Calculated properties

We ran HSE06 on SnPSe2 [P21/m, no. 11] and found that its theoretical band gap is 0.0 eV.
When AlIrCoTi [P4222, no. 93] is calculated with r2SCAN+rVV10, the theoretical band gap is 0.0 eV.
When InScY2Na4S8 [C2/m, no. 12] (ε_biax = +3% in the (100) plane) is calculated with HSE06, the theoretical band gap is 2.1 eV.
We ran HSE06 on Cs3RbSe2 [P-4m2] (on the lattice of Cs3RbS2) and found that its theoretical band gap is 2.7 eV.
We ran r2SCAN+D3(BJ) on Mg2SiS4 [P-3m1, no. 164] (+1% strain applied along the [11-20] axis) and found that its theoretical band gap is 2.8 eV.
When SnHfSe2Te2 [P3m1, no. 156] (pressure: 6 GPa) is calculated with HSE06+D3(BJ), the theoretical band gap is 0.0 eV.
When Hg3ZnS2Se2 [Cmm2] (-3% uniaxial strain along [100], other dimensions held) is calculated with LDA, the theoretical band gap is 0.0 eV.
When tin(II) telluride [Pnma, no. 62] (ε_biax = +1.6% in the (100) plane) is calculated with HSE06, the theoretical band gap is 0.8 eV. When unstrained SnTe (NaCl type, Fm-3m) is measured, the band gap is 0.18 eV (300 K).
We ran AM05 on CdAlNi4Ca4 [Pmmm, no. 47] and found that its theoretical band gap is 0.0 eV.
When C2H9N4O4Sb [Cc] is calculated with rVV10, the theoretical band gap is 3.4 eV.
We ran HSE12s on HfIn2Br2I4 [C2/m, no. 12] (ε_biax = +3% in the (100) plane) and found that its theoretical band gap is 2.8 eV.
We ran HISS on SnV2WS8 [P2/m, no. 10] and found that its theoretical band gap is 0.0 eV.